{"formula": "V4Cr3Co", "sg": "Pmmm, #47", "xc": "DFT-r2SCAN", "reflectivity at 450 nm [%]": 59, "reflectivity at 550 nm [%]": 56, "reflectivity at 633 nm [%]": 55, "reflectivity at 650 nm [%]": 54}
{"formula": "Re6RhPt", "sg": "P-6m2, #187", "xc": "DFT-r2SCAN", "reflectivity at 450 nm [%]": 59, "reflectivity at 550 nm [%]": 52, "reflectivity at 633 nm [%]": 55, "reflectivity at 650 nm [%]": 56}
{"formula": "BaPt2GeSi", "sg": "P4/nmm, #129", "xc": "DFT-r2SCAN", "reflectivity at 450 nm [%]": 51, "reflectivity at 550 nm [%]": 61, "reflectivity at 633 nm [%]": 60, "reflectivity at 650 nm [%]": 61}
{"formula": "HfTi2N3", "sg": "Immm, #71", "xc": "DFT-r2SCAN", "reflectivity at 450 nm [%]": 24, "reflectivity at 550 nm [%]": 75, "reflectivity at 633 nm [%]": 85, "reflectivity at 650 nm [%]": 87}
{"formula": "Sc2Ni2Zn", "sg": "Immm, #71", "xc": "DFT-r2SCAN", "reflectivity at 450 nm [%]": 49, "reflectivity at 550 nm [%]": 49, "reflectivity at 633 nm [%]": 52, "reflectivity at 650 nm [%]": 53}
{"formula": "La4Pd12Sn", "sg": "Im-3m, #229", "xc": "DFT-r2SCAN", "reflectivity at 450 nm [%]": 50, "reflectivity at 550 nm [%]": 47, "reflectivity at 633 nm [%]": 44, "reflectivity at 650 nm [%]": 44}
{"formula": "AgAu6Ga", "sg": "P4/mmm", "xc": "DFT-r2SCAN", "reflectivity at 450 nm [%]": 52, "reflectivity at 550 nm [%]": 51, "reflectivity at 633 nm [%]": 78, "reflectivity at 650 nm [%]": 81}
{"formula": "Yb5Au3", "sg": "I4/mcm, #140", "xc": "DFT-r2SCAN", "reflectivity at 450 nm [%]": 62, "reflectivity at 550 nm [%]": 63, "reflectivity at 633 nm [%]": 62, "reflectivity at 650 nm [%]": 63}
{"formula": "Ba2Mg3In5", "sg": "P-4m2, #115", "xc": "DFT-r2SCAN", "reflectivity at 450 nm [%]": 53, "reflectivity at 550 nm [%]": 55, "reflectivity at 633 nm [%]": 58, "reflectivity at 650 nm [%]": 59}
{"formula": "Ag2Au3", "sg": "I4/mmm", "xc": "DFT-r2SCAN", "reflectivity at 450 nm [%]": 37, "reflectivity at 550 nm [%]": 87, "reflectivity at 633 nm [%]": 93, "reflectivity at 650 nm [%]": 94}
{"formula": "MnSnO4", "sg": "I-4m2, #119", "xc": "r2SCAN+U", "reflectivity at 450 nm [%]": 21, "reflectivity at 550 nm [%]": 15, "reflectivity at 633 nm [%]": 21, "reflectivity at 650 nm [%]": 25}
{"formula": "Ag8Ga2Sn", "sg": "Imm2, #44", "xc": "DFT-r2SCAN", "reflectivity at 450 nm [%]": 68, "reflectivity at 550 nm [%]": 56, "reflectivity at 633 nm [%]": 67, "reflectivity at 650 nm [%]": 71}
{"formula": "monoclinic Pt3Si", "xc": "DFT-r2SCAN", "reflectivity at 450 nm [%]": 51, "reflectivity at 550 nm [%]": 56, "reflectivity at 633 nm [%]": 56, "reflectivity at 650 nm [%]": 56}
{"formula": "In2GeTe4", "sg": "I-42m, #121", "xc": "r2SCAN+rVV10", "reflectivity at 450 nm [%]": 39, "reflectivity at 550 nm [%]": 36, "reflectivity at 633 nm [%]": 35, "reflectivity at 650 nm [%]": 34}
{"formula": "L11 PdAg", "sg": "R-3m", "xc": "DFT-r2SCAN", "reflectivity at 450 nm [%]": 55, "reflectivity at 550 nm [%]": 56, "reflectivity at 633 nm [%]": 59, "reflectivity at 650 nm [%]": 60}
{"formula": "Ca2RuPt3Si4", "sg": "P-4m2, #115", "xc": "DFT-r2SCAN", "reflectivity at 450 nm [%]": 52, "reflectivity at 550 nm [%]": 59, "reflectivity at 633 nm [%]": 58, "reflectivity at 650 nm [%]": 58}
{"formula": "IrSn2", "sg": "Cmce, #64", "xc": "DFT-r2SCAN", "reflectivity at 450 nm [%]": 45, "reflectivity at 550 nm [%]": 40, "reflectivity at 633 nm [%]": 41, "reflectivity at 650 nm [%]": 42}
{"formula": "CePd2P2", "sg": "I4/mmm, #139", "xc": "DFT-r2SCAN", "reflectivity at 450 nm [%]": 40, "reflectivity at 550 nm [%]": 50, "reflectivity at 633 nm [%]": 49, "reflectivity at 650 nm [%]": 50}
{"formula": "ZrPd2Au2", "sg": "C2/m, #12", "xc": "DFT-r2SCAN", "reflectivity at 450 nm [%]": 49, "reflectivity at 550 nm [%]": 54, "reflectivity at 633 nm [%]": 51, "reflectivity at 650 nm [%]": 50}
{"formula": "La3CoIn", "sg": "C2/m, #12", "xc": "DFT-r2SCAN", "reflectivity at 450 nm [%]": 57, "reflectivity at 550 nm [%]": 58, "reflectivity at 633 nm [%]": 58, "reflectivity at 650 nm [%]": 58}
{"formula": "CaRh3Sn2", "sg": "P6/mmm", "xc": "DFT-r2SCAN", "reflectivity at 450 nm [%]": 44, "reflectivity at 550 nm [%]": 58, "reflectivity at 633 nm [%]": 67, "reflectivity at 650 nm [%]": 68}
{"formula": "Ba4Pd2O", "sg": "I4/mmm, #139", "xc": "DFT-r2SCAN", "reflectivity at 450 nm [%]": 36, "reflectivity at 550 nm [%]": 41, "reflectivity at 633 nm [%]": 37, "reflectivity at 650 nm [%]": 36}
{"formula": "Ca2TiPt3Ge4", "sg": "P-4m2", "xc": "DFT-r2SCAN", "reflectivity at 450 nm [%]": 48, "reflectivity at 550 nm [%]": 59, "reflectivity at 633 nm [%]": 57, "reflectivity at 650 nm [%]": 57}
{"formula": "Pt4Zn", "sg": "I4/m, #87", "xc": "DFT-r2SCAN", "reflectivity at 450 nm [%]": 67, "reflectivity at 550 nm [%]": 69, "reflectivity at 633 nm [%]": 68, "reflectivity at 650 nm [%]": 68}